NiS (Fm-3m), (001) plane strained biaxially by -0.5% by revPBE → N(EF) 0.723 states/eV per atom, avg. Fermi velocity vF 6.413 10⁵ m/s, E_strain 0.389 meV per atom, mean biaxial stress (tension positive) -1.362 GPa
TiRuNi2Si8 (P2/m), at 4 GPa by AM05 → average DOS within approximately ±0.4 eV of the Fermi level 0.309 states/eV per atom
HfZrSi2O8 (C222) by MACE-MPA-0 (machine-learned potential) → volume per atom 11.6 A^3/atom
SeTe2Zn3 (P3m1) by SevenNet-0 (machine-learned potential) (remark: without LO-TO splitting) → highest Γ-point phonon frequency 197 1/cm
InGaMgO4 (R3m), -1.5% biaxial strain in the (0001) plane by r2SCAN meta-GGA → theoretical energy band gap 2.82 eV
MoS8VW2 (P3m1), at 0.5 GPa by DFT-LDA → average DOS within approximately ±0.4 eV of the Fermi level 0.208 states/eV per atom, maximum local spin moment 0.000 μ_B
ordered Ge0.25Si0.75C (Cm), (001) plane strained biaxially by +2% by DFT (PBEsol) → average DOS within approximately ±0.2 eV of the Fermi level 0.155 states/eV per atom
ordered Hf0.25Zr0.75N (R-3m) by DFT (PBEsol) → enthalpy of formation -1.98 eV/atom
Mo3Nb (Pm-3m) by TPSS → enthalpy of formation 0.45 eV/atom
Cd4PbSe5 (Imm2), (010)-plane biaxial strain: +1.5%, cell clamped out of plane by DFT (PBE) → theoretical energy band gap 1.10 eV
KLaMgMoO6 (F-43m) by PBE0@PBE → theoretical energy band gap 4.51 eV
NaMoO3 (R-3c), +1% biaxial strain in the (0001) plane by PET-OMat-S (machine-learned potential) → volume per atom 11.9 A^3/atom